Simulation summary

crystal & symmetry & theory & result \\
\hline
Ba1 Bi3 Na3 Sr2 & Amm2 & r2SCAN+rVV10 & hole eff. mass (a direction) 0.19 m₀; b-axis hole effective mass 1.1 m₀; m_h* (∥ c) 1.4 m₀ \\
La2MgIr4Si3 & P-4m2 & r²SCAN & σ_abs/V for a small spherical nanoparticle in water at λ = 400–700 nm 14 μm²/μm³; σ_abs/V for a small spherical nanoparticle in water at λ = 700–1350 nm 5.5 μm²/μm³ \\